compound	symmetry	functional	remark	E_f [eV/atom]
Ta2Zr2Ru intermetallic	I4/mmm	BLYP	-	-0.13
VRu2Zn intermetallic	P4/mmm	r2SCAN+SOC	-	-0.30
Nb3VO10	Pm	r2SCAN+D3(BJ)	-	-2.75
ZrTiPd intermetallic	I4mm	MS2	doubtful: it includes the strain energy of another functional's geometry	-0.46
BaAg2Ge2 (barium silver germanide)	I4/mmm	r2SCAN-L	-	-0.35
CuAg intermetallic	P4/nmm	DFT (LDA)	-	0.08
HfZr2SSe5	P3m1	DFT (LDA)	doubtful: it includes the strain energy of another functional's geometry	-1.39
CaPbSn2Te4 (calcium lead tin telluride)	P2/m	DFT-PBEsol	-	-0.63
Mg3AlB8	P6/mmm	DFT-PBEsol	-	-0.15
HfZrCo2Zn intermetallic	Imm2	DFT-HSE06	-	-0.08
La4Ga4SeS	C2/m	DFT-HSE06	-	-1.44
LiZrIrNi intermetallic	F-43m	SevenNet-l3i5 (machine-learned potential)	-	-0.44
Ge7Si5C2	R3m	DFT-PBEsol	-	0.36
Hf2Mn3Ir intermetallic	R-3m	DFT-PBEsol	not the ground state	-0.45
NaIrSSe	R3m	vdW-DF2	-	-0.52
Y3AgAl3Si2 (yttrium silver aluminum silicide)	P-62m	DFT-PBEsol	-	-0.66
AuCu3In2 intermetallic	Amm2	DFT-PBEsol	-	-0.02
SrNiCuSi (strontium nickel copper silicide)	P-6m2	rev-vdW-DF2	doubtful: it includes the strain energy of another functional's geometry	-0.39
MoAu3	Pmmn	PET-OMat-S (machine-learned potential)	-	0.31
Na2SrPbBr6 (sodium strontium lead bromide)	R3	r2SCAN+SOC	-	-1.83
CdPt5As (cadmium platinum arsenide)	P4/mmm	optB86b-vdW	-	-0.22
Cs2SrCdBi2 intermetallic	P-4m2	DFT-HSE06	-	-0.64
Zn2HgBiI3 (zinc mercury bismuth iodide)	Pm	r2SCAN+SOC	-	-0.42
MnAlH6 (manganese aluminum hydride)	R-3	DFT-PBEsol	-	0.16
Cs2PdTe2 (cesium palladium telluride)	Immm	DFT-PBEsol	-	-0.82
Rh3PdGa2 intermetallic	P2/m	SevenNet-l3i5 (machine-learned potential)	-	-0.45
PdTl2F6 (palladium thallium fluoride)	Fm-3m	r2SCAN+SOC	-	-1.76
Hf2TiS5Se	Cm	HSE06+D3(BJ)	-	-1.72
Ca4N2BrI	R-3m	r2SCAN+SOC	-	-1.55
CaZrP2O8	P-3m1	DFT-HSE06	-	-2.89
In2Ga2AlN5 (indium gallium aluminum nitride)	R3m	DFT-HSE06	doubtful: it includes the strain energy of another functional's geometry	-0.39
PbGe9 (lead germanide)	I-4m2	r2SCAN+rVV10	-	0.09